Computed values

chalcopyrite copper gallium sulfide in I-42d, Ti_Ga defect, Ti doping level: 10% / GGA-PBEsol / total spin magnetic moment of the cell 1 μB / maximum atom-resolved spin moment 0.706 μB
monoclinic InGa5P4As2 in Cm, neutral V_Ga defect (site 3 of 5), supercell size: 36 atoms / r²SCAN / total spin magnetic moment of the cell 1.074 μB / maximum atom-resolved spin moment 0.257 μB
monoclinic In2Al5As6Sb in Cm, neutral Al_As defect (site 1 of 6), supercell size: 42 atoms / GGA-PBEsol (remark: doubtful: the moment doesn't fit the electron count, so bands are partly filled on this k-mesh) / total spin magnetic moment of the cell 1.125 μB / maximum atom-resolved spin moment 0.188 μB
triclinic copper tungstate, Rh_Cu defect, 1 of 4 replaced / r²SCAN (remark: not the ground state) / total spin magnetic moment of the cell 2 μB / maximum atom-resolved spin moment 0.552 μB
monoclinic PdSnS4 in C2/m, P_S defect (next to 1 Pd and 2 Sn), 1 of 36 replaced / LDA (remark: doubtful) / total spin magnetic moment of the cell 0.019 μB / maximum atom-resolved spin moment 0.003 μB
tetragonal Ba3Er2O5Cl2 in I4/mmm, neutral V_Ba defect (12-fold site), supercell size: 24 atoms / SCAN+rVV10 / total spin magnetic moment of the cell 14 μB / maximum atom-resolved spin moment 3.183 μB
monoclinic CuInW2O8 in P2, neutral W_i defect, supercell size: 24 atoms / MS1 / total spin magnetic moment of the cell 2.001 μB / maximum atom-resolved spin moment 1.276 μB
trigonal KAgOsCl6 in P312, I_Cl defect, 1 of 18 replaced / GGA-PBEsol / total spin magnetic moment of the cell 6 μB / maximum atom-resolved spin moment 1.130 μB
powellite (calcium molybdate), Pd_Ca defect, 1 of 4 replaced / r²SCAN / total spin magnetic moment of the cell 2 μB / maximum atom-resolved spin moment 1.354 μB
SrWO4 in C2/c, Re substituting for W, 1 in 4 / r²SCAN+rVV10 / total spin magnetic moment of the cell 1 μB / maximum atom-resolved spin moment 0.413 μB
monoclinic Ca7CuPt2O12 in C2, N_O defect (site 3 of 6), 1 of 24 replaced / WC / total spin magnetic moment of the cell 2.999 μB / maximum atom-resolved spin moment 0.691 μB
eulytine (bismuth orthosilicate), Pd_Si defect, 1 of 6 replaced / mTASK / total spin magnetic moment of the cell 1.996 μB / maximum atom-resolved spin moment 0.821 μB
monoclinic Sr2CoB2O6 in C2/m, La_Sr defect, 1 of 6 replaced / GGA-PBEsol (remark: not the ground state) / total spin magnetic moment of the cell 8 μB / maximum atom-resolved spin moment 2.354 μB
triclinic MgSc2VO6 in P1, neutral Ar_i defect, supercell size: 30 atoms / r²SCAN / total spin magnetic moment of the cell 3 μB / maximum atom-resolved spin moment 0.816 μB
rocksalt cadmium sulfide, Fe_Cd defect, 1 of 27 replaced / GGA-PBEsol (remark: doubtful: the moment doesn't fit the electron count, so bands are partly filled on this k-mesh) / total spin magnetic moment of the cell 4.75 μB / maximum atom-resolved spin moment 3.615 μB
Ruddlesden-Popper Ba2ZrO4, Ta_Ba defect, 1 of 10 replaced / GGA-PBEsol (remark: doubtful: the moment doesn't fit the electron count, so bands are partly filled on this k-mesh) / total spin magnetic moment of the cell 2.778 μB / maximum atom-resolved spin moment 0.131 μB